DFT results

CaMg3C4O12 (R32), P substituting for O (site 2 of 3), 1 in 24 by HSE => substitution energy 6.91 eV
Sc<sub>2</sub>O<sub>2</sub>ClBr, substitutional selenium on the bromine site in a sheet, site fraction 1/4 by MS-PBEl (remark: doubtful: it includes the strain energy of another functional's geometry) => substitution energy 2.28 eV
tetragonal gallium aluminum arsenide Ga<sub>3</sub>Al<sub>2</sub>As<sub>5</sub> (I-4m2), substitutional zinc on the gallium site (site 2 of 2), site fraction 1/9 by PET-MAD-S 1.6 (machine-learned potential) => substitution energy 0.57 eV
tetragonal chromium nitride CrN (I4/mmm), substitutional titanium on the chromium site, site fraction 1/16 by r²SCAN+rVV10 => substitution energy -2.07 eV
monoclinic silver tin arsenide AgSn<sub>2</sub>As<sub>3</sub> (Cc), substitutional carbon on the arsenic site (site 1 of 3), site fraction 1/18 by PET-OMAD-S (machine-learned potential) => substitution energy 2.47 eV
tetragonal Ru-Pt-Ga compound Ru<sub>2</sub>PtGa<sub>4</sub> (I4/mmm), substitutional copper on the platinum site, site fraction 1/4 by r²SCAN+rVV10 => substitution energy 1.04 eV
V3W5 (Im-3m), Ti substituting for W (next to 6 V and 2 W), 1 in 20 by HSE => substitution energy 0.52 eV
tetragonal zinc indium aluminum telluride ZnInAlTe<sub>4</sub> (I-4), substitutional mercury on the indium site, site fraction 1/5 by GAM (remark: doubtful: it includes the strain energy of another functional's geometry) => substitution energy 1.36 eV